With DFT-PBE, we obtain for L12 Fe3Pt [Pm-3m] (+2% biaxial strain in the (001) plane) (remark: without LO-TO splitting) a highest optical phonon frequency at Γ of 271 cm^-1. Calculations on tetragonal CaYGaO4 [I4mm] with DFT-PBE yield a mass density of 5.069 g/cc, an average nearest-neighbor distance of 2.038 angstrom, a lattice constant a of 3.793 angstrom, a c-axis lattice parameter of 11.96 angstrom and an average distance from the Ga site to its 6 nearest neighbors of 1.964 angstrom. Calculations on trigonal ordered In0.5Ga0.5Se [P3m1] with PBE+D3(BJ) yield a lattice constant a of 3.892 angstrom, a c-axis lattice parameter of 32.75 angstrom, a mass density of 5.293 g/cc and an average nearest-neighbor distance of 2.563 angstrom. Calculations on In4B2As3Sb3 [C2] with MACE-MPA-0 (machine-learned potential) (remark: without LO-TO splitting) yield a highest optical phonon frequency at Γ of 396 cm^-1. Calculations on Bi2RuFeO6 [R3] with DFT-r2SCAN (remark: not the ground state) yield a DOS within ~0.2 eV of EF of 0.462 states/eV per atom, a DOS spin polarization near EF of 74.49 % and a maximum local spin moment of 3.745 μ_B. With PBE+U, we obtain for monoclinic BaCoNiF6 [Cc] a formation enthalpy of -2.99 eV per atom. Calculations on monoclinic ordered Ga0.25Al0.75N [Cm] with DFT-r2SCAN yield a directionally averaged hole effective mass (harmonic mean) of 0.736 m₀. With DFT-PBEsol, we obtain for orthorhombic SnPb3Ge4 [Pmm2] a V/N of 30.7 Å3/atom.